DFT results

Ta2Mo2Se5Te3 in P3m1, P substituting for Te (site 1 of 3), 1 in 9
functional: HSE06
electronic density of states near the Fermi level (within about 0.4 eV): 0.187 states/eV per atom
spin polarization near the Fermi level: 13.91 %
cell spin magnetic moment: 4.754 μB
maximum spin magnetic moment on a single atom: 0.493 μB

NaAuO2 (sodium aurate) in Cmcm, (100) facet, film thickness 9.0 Å
functional: HSE06
theoretical minimum direct band gap: 3.019 eV

EuAuAs in P6_3/mmc
functional: r²SCAN
V/N: 23.7 Å³ per atom

GdPd2Si in Pnma
functional: r²SCAN
net magnetization: 1.81 μ_B/atom

HfW2TiO8 in Imm2, neutral O vacancy (site 1 of 4), 36-atom cell
functional: PBEsol+U
electronic density of states near the Fermi level (within about 0.4 eV): 0.383 states/eV per atom

Y2LuAu5 in Amm2
functional: LDA
electronic density of states near the Fermi level (within about 0.4 eV): 0.545 states/eV per atom

LaSeO3F(100) slab in P-1, film thickness 9.2 Å
functional: TM
remark: doubtful: it includes the strain energy of another functional's geometry
surface energy σ: 0.40 J/m²

MgSc2Zn in Fm-3m
functional: BEEF-vdW
formation energy: -0.17 eV/atom

NbCo2Cu(110) slab in Fm-3m, film thickness 10.2 Å
functional: HSE06
E_vac − EF: 4.48 eV

Sr5S4Se(100) slab in C2/m, film thickness 12.3 Å
functional: r2SCAN+D3(BJ)-ATM
conduction band minimum below the vacuum level: 2.31 eV

Ag2GaAlO4 in I-4, neutral missing Ag atom (site 2 of 2), 32-atom simulation cell
functional: BEEF-vdW
cell spin magnetic moment: 0.997 μB
maximum spin magnetic moment on a single atom: 0.081 μB

YScCSe in P6_3mc
functional: HSE06
theoretical E_gap: 0.35 eV

Ti2Mo2N3 in I4/mmm, neutral missing N atom (next to 2 Mo and 4 Ti), 35-atom simulation cell
functional: r²SCAN
electronic density of states near the Fermi level (within about 0.4 eV): 0.407 states/eV per atom

NiRhF6 in R-3, O replacing F, 16.7% O-doped
functional: r²SCAN
maximum spin magnetic moment on a single atom: 1.582 μB

Sr2GeO4 (strontium orthogermanate) in P2_1/c
functional: GAM
remark: doubtful: it includes the strain energy of another functional's geometry
formation energy: -2.27 eV/atom

WSi2C3 in P3m1, N replacing C (next to 4 Si), substituted fraction x = 1/12
functional: SevenNet-l3i5 (machine-learned potential)
substitution energy: -1.19 eV

Co7Ni in Fm-3m, Ir replacing Co (next to 12 Co), 14.3% Ir-doped
functional: HSE06
electronic density of states near the Fermi level (within about 0.4 eV): 0.323 states/eV per atom
spin polarization near the Fermi level: -54.43 %
cell spin magnetic moment: 14.44 μB
maximum spin magnetic moment on a single atom: 2.203 μB

CuGe2As3(010) slab in Imm2, film thickness 11.8 Å
functional: PET-OMAD-S (machine-learned potential)
surface energy σ: 0.68 J/m²

ErCu2In in Fm-3m
functional: HISS
net magnetization: 0.76 μ_B/atom

NaAcFeH6 in P3m1, neutral missing H atom (site 2 of 2), 27-atom simulation cell
functional: HSE06
theoretical max. energy gap near EF: 1.952 eV
theoretical electronic gap between occupied and empty levels: 1.952 eV
cell spin magnetic moment: 1 μB
maximum spin magnetic moment on a single atom: 0.399 μB

ScCu4P2, film with its surfaces parallel to the (11-20) planes, about 8 Å thick, orientation given in the ordered crystal's axes, with cobalt in place of the outermost copper
functional: r²SCAN
electronic density of states near the Fermi level (within about 0.2 eV): 0.378 states/eV per atom
spin polarization near the Fermi level: -44.58 %
maximum spin magnetic moment on a single atom: 1.795 μB

Sc2TiB6 in P-31m, Hf replacing Sc, substituted fraction x = 1/12
functional: MS0
remark: doubtful: it includes the strain energy of another functional's geometry
substitution energy: -0.55 eV

Ir3Rh5(110) slab in P4/mmm, film thickness 9.5 Å
functional: GGA-PBEsol
surface energy σ: 3.05 J/m²

Ti6MnIn2 in P-62m, Zn replacing In, substituted fraction x = 1/6
functional: MACE-MPA-0 (machine-learned potential)
substitution energy: 0.15 eV

Mg4ZnNi3O8 in P-6m2
functional: HSE06
maximum spin magnetic moment on a single atom: 1.736 μB

CrIr5(110) slab in Amm2, film thickness 6.9 Å
functional: r²SCAN
remark: doubtful
theoretical E_gap: 0.00 eV

Cu2PSe4 in I-42m, I replacing Se, substituted fraction x = 1/20
functional: PBEsol+D3(BJ)
electronic density of states near the Fermi level (within about 0.4 eV): 0.626 states/eV per atom

Ta2NbMoCo8 in P3m1, neutral missing Co atom (site 3 of 4), 36-atom simulation cell
functional: GGA-PBEsol
remark: doubtful: two programs disagree under PBEsol
cell spin magnetic moment: 6.896 μB

La3CoAl3Si2 in P-62m
functional: SCAN+rVV10
remark: doubtful: it includes the strain energy of another functional's geometry
formation energy: -0.60 eV/atom

Cd4SeSPo2 in I-4
functional: HSE06
hole effective mass mh* harmonically averaged over directions: 0.150 m₀
ΔH_mix relative to Cd2SPo (I-42d) and Cd2SePo (I-42d): 0.624 meV atom⁻¹

SrP3 in C2/m, Pb replacing P (site 4 of 4), substituted fraction x = 1/24
functional: TASK
theoretical electronic gap between occupied and empty levels: 0.000 eV

Li2HgSiSe4(100) slab in I-42m, film thickness 14.3 Å
functional: GGA-PBEsol
surface energy σ: 0.44 J/m²